Calculated properties

## bare (111)-oriented iridium surface, surface Ir atom (bonded to 9 Ir, and to Cl of the adsorbate; 0.1 Å above the adsorbate-free surface's top heavy atom) beside intact adsorbed SiMe3Cl, adsorbed at an areal density of 0.98/nm²
r2SCAN ΔSCF on r2SCAN+rVV10 geometries results
remark: its lab check passed, but had no case like this; at best metastable, as a reacted form is lower
iridium 4f7/2 electron binding energy below the Fermi level after calibration against a single experimental peak: 60.51 eV
ΔBE(Ir 4f7/2) vs. the substrate peak: -0.30 eV
initial-state term of ΔE_B(Ir 4f7/2) relative to the substrate line: -0.30 eV
relaxation contribution to the Ir 4f7/2 chemical shift with respect to the substrate peak: 0.00 eV